Calculated properties

an isolated pair of neutral Si and W atoms, lowest electronic state found, relative to the separate atoms; scalar-relativistic MP2 (remark: not checked against measurements; lacks spin-orbit coupling, which matters here; less sure, as one determinant describes the pair poorly); E_int at R = 1.2 Å: 47.21 eV
an isolated pair of neutral K and Hg atoms, lowest electronic state found, relative to the separate atoms; scalar-relativistic MP2 (remark: not checked against measurements; less sure, as one determinant describes the pair poorly); E_int at R = 0.5 Å: 2104.1 eV
single gas-phase pair of neutral C and Ba atoms, lowest-energy state found, with respect to the isolated atoms; scalar-relativistic LDA (remark: not checked against measurements); E_int at R = 1.6 Å: -0.281 eV; E_int at R = 1.8 Å: -2.422 eV; E_int at R = 2 Å: -3.102 eV
single gas-phase pair of neutral Mg and Ca atoms, lowest-energy state found, with respect to the isolated atoms; scalar-relativistic PBE0 (remark: not checked against measurements); E_int at R = 0.125 Å: 11912.9 eV; E_int at R = 0.15 Å: 8687.5 eV; E_int at R = 0.2 Å: 5008.8 eV; E_int at R = 0.25 Å: 3140.9 eV; E_int at R = 0.3 Å: 2121.2 eV; E_int at R = 0.35 Å: 1524.4 eV
single gas-phase pair of neutral Sr and Tc atoms, lowest-energy state found, with respect to the isolated atoms; scalar-relativistic LDA (remark: not checked against measurements); E_int at R = 1.3 Å: 45.50 eV; E_int at R = 1.4 Å: 27.49 eV; E_int at R = 1.5 Å: 15.95 eV; E_int at R = 1.6 Å: 8.644 eV; E_int at R = 1.8 Å: 1.499 eV; E_int at R = 2 Å: -0.963 eV
an isolated pair of neutral Cl and Ir atoms, lowest electronic state found, relative to the separate atoms; scalar-relativistic PBE0 (remark: not checked against measurements); E_int at R = 0.7 Å: 584.7 eV; E_int at R = 0.8 Å: 352.7 eV; E_int at R = 0.9 Å: 213.7 eV
single gas-phase pair of neutral He and Cd atoms, lowest-energy state found, with respect to the isolated atoms; scalar-relativistic PBE0 (remark: not checked against measurements); E_int at R = 0.07 Å: 11191.8 eV; E_int at R = 0.1 Å: 6494.0 eV; E_int at R = 0.125 Å: 4479.8 eV; E_int at R = 0.15 Å: 3254.4 eV; E_int at R = 0.2 Å: 1926.8 eV; E_int at R = 0.25 Å: 1253.1 eV
single gas-phase pair of neutral Ru and La atoms, lowest-energy state found, with respect to the isolated atoms; scalar-relativistic MP2 (remark: not checked against measurements; less sure, as one determinant describes the pair poorly; far from CCSD(T), as second order isn't enough); E_int at R = 1.8 Å: -4.591 eV; E_int at R = 2 Å: -7.386 eV